First-principles data

DFT (r2SCAN) predicts that interstitial F solute at the Σ5 symmetric tilt grain boundary with boundary plane (210) and tilt axis [001] in L1_2-structured Al<sub>3</sub>Sc (solute coverage 0.89 atoms/nm²) has a shortest F-Al distance of 1.88 Å, a shortest F-Sc distance of 2.24 Å and an expansion normal to the boundary, relative to the clean one of 0.04 Å.
DFT (r2SCAN) gives the complex of substitutional Ti_Al with off-centre F_Al in Al [Fm-3m] (108-site supercell, pair separation 3.61 Å, lattice-site separation 4.88 Å, 2 common host neighbors, F coordinated by 3 Al) a shortest F-Al distance of 1.93 Å and a displacement of F off the lattice site of 1.43 Å.
DFT (r2SCAN) gives F at a vacancy trap on the Al sublattice of CuAl<sub>2</sub> [I4/mcm] (nearest neighbors of F: 2 Al) a shortest F-Al distance of 1.83 Å, a distance of F from the nearest ideal Al site (an occupied one) of 1.56 Å and a distance of F from the nearest vacated Al site of 2.0 Å.
DFT (r2SCAN) gives an interstitial fluorine impurity at a Σ5 [001](310) symmetric tilt boundary in RuAl (CsCl structure) (solute coverage 3.55 atoms/nm²) a shortest F-Al distance of 1.75 Å and an expansion normal to the boundary, relative to the clean one of 0.43 Å.